Calculated properties

At the r2SCAN level, a near-interface V_O–F defect in the Al2SiO5/GaN(0001) stack (1.1 Å from the N-face GaN (000-1) interface (interface 2) into the amorphous Al2SiO5) (remark: one site in one model; a lower structure may be missing; not checked against measurements) shows a F binding energy (positive if bound) relative to interstitial F 2.7 Å into amorphous Al2SiO5, Fermi level at the VBM of GaN of 1.85 eV and a binding energy of F relative to an interstitial F 2.7 Å into the amorphous Al2SiO5, EF at the GaN midgap (positive = bound) of 1.85 eV.